reaction Ru(cymene)(chd)* + O* → Ru(cyclo[C(C(CH3)2)CHCHC(CH3)CHCH])(chd)* + OH* on Ru(10-11), chd: 1,3-cyclohexadiene, cymene: p-cymene | optB88-vdW//rev-vdW-DF2 (remark: this method puts whole depositions too far uphill; an adsorbate's ring lies on the surface, and has nearly left its metal) | reaction energy (each species adsorbed separately): -2.86 eV
hydroxylated hexagonal La2O3(0001), with 10.0 OH per nm², Xe atom (no bond to the surface) of reacted XeF2 (split into Xe (with no bond to the surface) and 2 × F (on La)), coverage 0.83 per nm² | HSE06 ΔSCF on r2SCAN+rVV10 geometries (remark: its lab check passed, but had no case like this; one of several forms of this termination; the surface is metastable, as it has a lower form; other products may be lower; a little less sure, as it converged slowly) | core-level Xe 3d5/2 binding energy (from the vacuum level of the adsorbate-free surface, calibrated to one measured line): 674.64 eV
Si0.5Ge0.5(100) with all dimers as OH–Si–Ge–H, alternating in orientation along the row, Zn atom (in C2H5Zn; bonded to C, and to O and Ge of the surface) of reacted ZnEt2 (split into C2H5Zn (on Ge and O) and C2H5 (on Si)), adsorbate coverage of 0.82 per nm² | PBEsol ΔSCF on r2SCAN+rVV10 geometries (remark: its lab check passed, but had no case like this; one random arrangement of the alloy; its calibration, in a metal, may not carry over; other products may be lower) | core-level Zn 2p3/2 binding energy (from the vacuum level of the adsorbate-free surface, calibrated to one measured line): 1026.34 eV
Ag diffusion along the coincidence interface of Cu(111) with Al-terminated α-Al2O3(0001), surface cell ratio 13:4, misorientation 13.9°, ε1 = -4.2% and ε2 = -4.2% in Al2O3 | GGA-PBEsol (remark: the same calculation in r2SCAN missed its lab check; an idealized interface; metastable, as the host can rebuild around the defect; the cell's two interfaces act on each other across the thin layer) | energy of the Ag interstitial or interstitialcy above the most stable state of Ag there: 0.80 eV